Crystal; System; Theory; Remark; ¹⁷O quadrupolar coupling constant C_Q [MHz]
amorphous InGaZnO4; "O atom (bonded to 1 In and 2 Ga; 3.90 Å from the defect) at an O vacancy (charge +2; the missing O was bonded to 1 In, 2 Ga and 1 Zn; nearest metals In at 2.3 Å, Zn at 2.3 Å, Ga at 2.4 Å, Ga at 2.7 Å and Ga at 2.9 Å)"; LAK on r²SCAN geometries; "such values missed their lab check; a learned potential made the glass; includes a lasting rearrangement of the glass"; 5.24